Be<sub>2</sub>F<sub>6</sub>Zn (C222, No. 21) by PBEsol (remark: doubtful: the cell and its end members may not have kept one structure) -> enthalpy of mixing ΔH<sub>mix</sub> from the P6222 end members BeF<sub>2</sub> and ZnF<sub>2</sub> -0.331 meV per atom